PBE0-D3(BJ) gives gaseous HfCl4(AsH3) a shortest Hf-Cl distance (centre to ligand) of 2.318 Å, a longest Hf-Cl distance (centre to ligand) of 2.332 Å, a Hf-As distance (centre to ligand) of 2.972 Å, an intrinsic atomic orbital charge on the central Hf of 1.15 e and a Bader charge on the central Hf of 2.42 e.

ωB97X-D3(BJ) gives gaseous HfCl3(OAc)⁺ (doublet, cation of: (acetato)trichlorohafnium) a shortest Hf-Cl distance (center to ligand) of 2.274 Å, a longest Hf-Cl distance (center to ligand) of 2.434 Å, a Hf-O distance (center to ligand) of 2.088 Å, a smallest Cl-Hf-Cl angle of 65 degrees, a largest Cl-Hf-Cl angle of 114 degrees and a smallest Cl-Hf-O angle of 97 degrees.

ωB97X-D3(BJ) gives gaseous HfCl3(NMe2) (name: trichloro(dimethylamido)hafnium) a shortest Hf-Cl distance (center to ligand) of 2.337 Å, a longest Hf-Cl distance (center to ligand) of 2.349 Å, a Hf-N distance of 1.976 Å, a smallest Cl-Hf-Cl angle of 110 degrees, a largest Cl-Hf-Cl angle of 112 degrees and a smallest Cl-Hf-N angle of 107 degrees.